{"formula": "AuTiF5", "sg": "C2", "xc": "r²SCAN", "atomic volume [Å3/atom]": 15}
{"formula": "Ti2Sn", "sg": "P63/mmc", "xc": "r²SCAN", "atomic volume [Å3/atom]": 19}
{"formula": "CsLiCoS2", "sg": "P21/c", "xc": "r²SCAN", "atomic volume [Å3/atom]": 23}
{"formula": "Cs4PtCO3", "sg": "Cm", "xc": "r2SCAN+rVV10", "atomic volume [Å3/atom]": 26}
{"formula": "ScCoSn", "sg": "Cm", "xc": "r²SCAN", "atomic volume [Å3/atom]": 19}
{"formula": "MgFe2", "sg": "Fd-3m", "xc": "GGA-PBE", "atomic volume [Å3/atom]": 14}
{"formula": "Rb2LiCuCl6", "sg": "P-3m1", "xc": "r2SCAN+rVV10", "atomic volume [Å3/atom]": 24}
{"formula": "La8Sb3I8", "sg": "P-3m1", "xc": "r²SCAN", "atomic volume [Å3/atom]": 42}